Simulation summary

At the r2SCAN level, cubic ZnMn<sub>4</sub>S<sub>8</sub> (F-43m) (remark: metallic, and in good metals electrons carry most of the heat) shows a bulk modulus divided by modulus of rigidity of 2.25, a speed of longitudinal sound waves of 5.22 km/s, a speed of sound (transverse waves) of 2.76 km/s, an average speed of sound of 3.08 km/s, a Debye temperature of 346 K and a κ<sub>min</sub> of 0.85 W m⁻¹ K⁻¹.

At the r2SCAN level, trigonal ordered Ba<sub>0.25</sub>Sr<sub>0.75</sub>Zn<sub>2</sub> (P3m1) (remark: metallic, and in good metals electrons carry most of the heat) shows a bulk modulus divided by modulus of rigidity of 1.87, a speed of longitudinal sound waves of 3.42 km/s, a speed of sound (transverse waves) of 1.91 km/s, an average speed of sound of 2.12 km/s, a Debye temperature of 223 K and a κ<sub>min</sub> of 0.50 W m⁻¹ K⁻¹.

At the r2SCAN level, monoclinic PtAgAu (C2/m) (remark: metallic, and in good metals electrons carry most of the heat) shows a bulk modulus divided by modulus of rigidity of 4.18, a speed of longitudinal sound waves of 3.62 km/s, a speed of sound (transverse waves) of 1.54 km/s, an average speed of sound of 1.74 km/s, a Debye temperature of 203 K and a κ<sub>min</sub> of 0.57 W m⁻¹ K⁻¹.

According to r2SCAN, cubic ZrCoRhIn (F-43m) (remark: metallic, and in good metals electrons carry most of the heat) has a bulk modulus divided by modulus of rigidity of 2.20, a speed of longitudinal sound waves of 5.25 km/s, a speed of sound (transverse waves) of 2.79 km/s, an average speed of sound of 3.12 km/s, a Debye temperature of 366 K and a κ<sub>min</sub> of 0.93 W m⁻¹ K⁻¹.

According to r2SCAN, Sr2Cu2TeO6Br2 (P21/c) has a bulk modulus divided by modulus of rigidity of 1.89, a speed of longitudinal sound waves of 4.39 km/s, a speed of sound (transverse waves) of 2.45 km/s, an average speed of sound of 2.72 km/s, a Debye temperature of 311 K and a κ<sub>min</sub> of 0.76 W m⁻¹ K⁻¹.

At the r2SCAN level, tetragonal V<sub>5</sub>Pd<sub>4</sub>Pt (P4/mmm) (remark: metallic, and in good metals electrons carry most of the heat) shows a bulk modulus divided by modulus of rigidity of 2.08, a speed of longitudinal sound waves of 5.25 km/s, a speed of sound (transverse waves) of 2.84 km/s, an average speed of sound of 3.17 km/s, a Debye temperature of 390 K and a κ<sub>min</sub> of 1.0 W m⁻¹ K⁻¹.

According to r2SCAN, AgAuF6 (R-3) has a bulk modulus divided by modulus of rigidity of 1.12, a speed of longitudinal sound waves of 1.89 km/s, a speed of sound (transverse waves) of 1.20 km/s, an average speed of sound of 1.32 km/s, a Debye temperature of 154 K and a κ<sub>min</sub> of 0.36 W m⁻¹ K⁻¹.

At the r2SCAN level, rhombohedral Sr<sub>2</sub>CaV<sub>2</sub>O<sub>8</sub> (R-3m) shows a bulk modulus divided by modulus of rigidity of 2.71, a speed of longitudinal sound waves of 5.84 km/s, a speed of sound (transverse waves) of 2.90 km/s, an average speed of sound of 3.26 km/s, a Debye temperature of 405 K and a κ<sub>min</sub> of 1.1 W m⁻¹ K⁻¹.

At the r2SCAN level, tetragonal Ti<sub>3</sub>Ga<sub>4</sub> (I4/mmm) (remark: metallic, and in good metals electrons carry most of the heat) shows a bulk modulus divided by modulus of rigidity of 1.72, a speed of longitudinal sound waves of 5.84 km/s, a speed of sound (transverse waves) of 3.34 km/s, an average speed of sound of 3.71 km/s, a Debye temperature of 438 K and a κ<sub>min</sub> of 1.1 W m⁻¹ K⁻¹.

At the r2SCAN level, orthorhombic La<sub>2</sub>Cu<sub>3</sub>Au (Fmmm) (remark: metallic, and in good metals electrons carry most of the heat) shows a bulk modulus divided by modulus of rigidity of 4.22, a speed of longitudinal sound waves of 3.45 km/s, a speed of sound (transverse waves) of 1.47 km/s, an average speed of sound of 1.66 km/s, a Debye temperature of 177 K and a κ<sub>min</sub> of 0.46 W m⁻¹ K⁻¹.

At the r2SCAN level, Li2PdF6 (P42/mnm) shows a bulk modulus divided by modulus of rigidity of 2.06, a speed of longitudinal sound waves of 4.79 km/s, a speed of sound (transverse waves) of 2.60 km/s, an average speed of sound of 2.90 km/s, a Debye temperature of 393 K and a κ<sub>min</sub> of 1.1 W m⁻¹ K⁻¹.

According to r2SCAN, trigonal Y<sub>2</sub>CuAuGe<sub>2</sub> (P3m1) (remark: metallic, and in good metals electrons carry most of the heat) has a bulk modulus divided by modulus of rigidity of 1.87, a speed of longitudinal sound waves of 4.51 km/s, a speed of sound (transverse waves) of 2.52 km/s, an average speed of sound of 2.80 km/s, a Debye temperature of 308 K and a κ<sub>min</sub> of 0.72 W m⁻¹ K⁻¹.

According to r²SCAN+U+rVV10, KFeCl4 (Pnna) has a bulk modulus divided by modulus of rigidity of 2.22, a speed of longitudinal sound waves of 3.13 km/s, a speed of sound (transverse waves) of 1.66 km/s, an average speed of sound of 1.86 km/s, a Debye temperature of 182 K and a κ<sub>min</sub> of 0.39 W m⁻¹ K⁻¹.

According to r2SCAN, tetragonal Ti<sub>2</sub>NbAu (P4/mmm) (remark: metallic, and in good metals electrons carry most of the heat) has a bulk modulus divided by modulus of rigidity of 3.24, a speed of longitudinal sound waves of 4.73 km/s, a speed of sound (transverse waves) of 2.21 km/s, an average speed of sound of 2.49 km/s, a Debye temperature of 288 K and a κ<sub>min</sub> of 0.77 W m⁻¹ K⁻¹.

According to r2SCAN, cubic Pd<sub>2</sub>HfGa (Fm-3m) (remark: metallic, and in good metals electrons carry most of the heat) has a bulk modulus divided by modulus of rigidity of 12.0, a speed of longitudinal sound waves of 3.99 km/s, a speed of sound (transverse waves) of 1.09 km/s, an average speed of sound of 1.25 km/s, a Debye temperature of 147 K and a κ<sub>min</sub> of 0.54 W m⁻¹ K⁻¹.

At the r²SCAN+rVV10 level, monoclinic Mg<sub>3</sub>GaBi<sub>2</sub> (C2/m) (remark: metallic, and in good metals electrons carry most of the heat) shows a bulk modulus divided by modulus of rigidity of 3.74, a speed of longitudinal sound waves of 3.09 km/s, a speed of sound (transverse waves) of 1.37 km/s, an average speed of sound of 1.55 km/s, a Debye temperature of 160 K and a κ<sub>min</sub> of 0.39 W m⁻¹ K⁻¹.